Fe9PtPd2 in P-3m1, trigonal | MACE-MPA-0 (machine-learned potential) | lowest zone-centre optic mode frequency (negative when imaginary) 71.44 cm-1
La3Ga2Ge4 in C2/m, monoclinic | PET-MAD-S 1.6 (machine-learned potential) | lowest zone-centre optic mode frequency (negative when imaginary) 43.87 cm-1
TiZnBi in I4/mmm, tetragonal | GGA-PBEsol | lowest zone-centre optic mode frequency (negative when imaginary) 66.43 cm-1
MgTiNi in P4/nmm, tetragonal | PET-OMat-S (machine-learned potential) | lowest zone-centre optic mode frequency (negative when imaginary) 104.2 cm-1
CaBi2O4 in R-3m | rev-vdW-DF2 | lowest zone-centre optic mode frequency (negative when imaginary) 41.91 cm-1
CrPt5 in Cmmm | PET-OMat-S (machine-learned potential) | lowest zone-centre optic mode frequency (negative when imaginary) 89.18 cm-1
ScAu8Ga2 in P-1, triclinic | MACE-MPA-0 (machine-learned potential) | lowest zone-centre optic mode frequency (negative when imaginary) 34.76 cm-1
CaMg2Cu4 in I4/mmm, tetragonal | PET-OMat-S (machine-learned potential) | lowest zone-centre optic mode frequency (negative when imaginary) -35.92 cm-1
Te2As2S in R-3m, rhombohedral | DFT-LDA | lowest zone-centre optic mode frequency (negative when imaginary) 54.52 cm-1
Nb5Pd2 in I4/mmm | GGA-PBEsol | lowest zone-centre optic mode frequency (negative when imaginary) 64.13 cm-1
CoCu7 in P21/m, monoclinic | MEAM (force field) | lowest zone-centre optic mode frequency (negative when imaginary) 42.48 cm-1
Mn2Fe5Co in P3m1, trigonal | MEAM (force field) | lowest zone-centre optic mode frequency (negative when imaginary) 41.28 cm-1
Cs2PbZn2S4 in C2/m, monoclinic | GGA-PBEsol | lowest zone-centre optic mode frequency (negative when imaginary) 44.35 cm-1
Zr4CoAg in P4/mcc | EAM (force field) | lowest zone-centre optic mode frequency (negative when imaginary) 71.36 cm-1
TaNbN in P-3m1 | MACE-MPA-0 (machine-learned potential) | lowest zone-centre optic mode frequency (negative when imaginary) 35.02 cm-1
BaCa2Mg2In2 in R-3m | MACE-MPA-0 (machine-learned potential) | lowest zone-centre optic mode frequency (negative when imaginary) 58.65 cm-1
Ta3IrRh2 in P4/mmm, tetragonal | PET-MAD-S 1.6 (machine-learned potential) | lowest zone-centre optic mode frequency (negative when imaginary) 57.24 cm-1
Ti3MoSi4 in Cmc21, orthorhombic | GGA-PBEsol | lowest zone-centre optic mode frequency (negative when imaginary) 86.59 cm-1
Sc2MoMn in P4mm | GGA-PBEsol | lowest zone-centre optic mode frequency (negative when imaginary) 115.6 cm-1
RbClF in I4/mmm, tetragonal | GGA-PBEsol | lowest zone-centre optic mode frequency (negative when imaginary) 45.74 cm-1
PtAu4Ag4 in I4/mmm, tetragonal | GGA-PBEsol | lowest zone-centre optic mode frequency (negative when imaginary) 79.19 cm-1
Pb4SSeTe2 in Cm | GGA-PBEsol | lowest zone-centre optic mode frequency (negative when imaginary) 26.55 cm-1
MgScNi in P-62m | optPBE-vdW | lowest zone-centre optic mode frequency (negative when imaginary) 97.83 cm-1
YZr2N3 in P-3m1 | PET-MAD-S 1.6 (machine-learned potential) | lowest zone-centre optic mode frequency (negative when imaginary) 145.3 cm-1
Fe4Co3 in I4/mmm | GGA-PBEsol | lowest zone-centre optic mode frequency (negative when imaginary) 131.0 cm-1
LaFe2PN in Cmcm | SevenNet-l3i5 (machine-learned potential) | lowest zone-centre optic mode frequency (negative when imaginary) 94.83 cm-1
TiNi2Al5 in I4/mmm | GGA-PBEsol | lowest zone-centre optic mode frequency (negative when imaginary) 174.6 cm-1
Pd7Au5 in C2/m, monoclinic | EAM (force field) | lowest zone-centre optic mode frequency (negative when imaginary) 43.41 cm-1
MgZr4Cu in P4/mmm, tetragonal | EAM (force field) | lowest zone-centre optic mode frequency (negative when imaginary) 77.97 cm-1
LaPtAuAl5 in Imm2, orthorhombic | PET-OMat-S (machine-learned potential) | lowest zone-centre optic mode frequency (negative when imaginary) 54.20 cm-1
Ni2InTe in Pbcm, orthorhombic | GGA-PBEsol | lowest zone-centre optic mode frequency (negative when imaginary) 71.50 cm-1
RbAlO2 (rubidium aluminate) in I-42d, tetragonal | SevenNet-l3i5 (machine-learned potential) | lowest zone-centre optic mode frequency (negative when imaginary) 60.92 cm-1